Simulation summary

La₃TeS₂ (I4/mmm, tetragonal) by r2SCAN → elastic Debye temperature 264.3 K
NiFe (C2/m), (100) surface, 12.2 Å film by PBEsol → density of states within about 0.2 eV of the Fermi level 0.999 states/eV per atom, spin polarisation near the Fermi level -62.25 %, largest spin moment on one atom 2.748 μB